First-principles data

Calculations on an O vacancy in amorphous InGaZnO4 (cooled at 3 K/ps) (168-atom sample no. 6) with hybrid DFT (HSE06) (remark: a learned potential made the glass; not checked against measurements) yield an Em (long-range, from the deepest site), q = +2 of 1.50 eV.